DFT results

| Formula | Space group | System | Functional | Near-Fermi-level density of states (DOS, window half-width ≈ 0.2 eV) [states/eV per atom] |
|---|---|---|---|---|
| orthorhombic W₃Mo₂ | Fmmm | -2.4% (100) biaxial strain | TPSS | 0.501 |